{"formula": "TiSTe", "sg": "P-3m1", "case": "(0001)-plane biaxial strain: -3%", "xc": "rVV10", "lowest zone-center optical phonon frequency (negative if imaginary) [cm^-1]": 31.99}
{"formula": "Mo3S5Se", "sg": "P3m1", "xc": "GFN1-xTB (tight binding)", "remark": "doubtful: it relaxed to a cell whose proportions differ from the given one's by over 8%", "lowest zone-center optical phonon frequency (negative if imaginary) [cm^-1]": 20.54}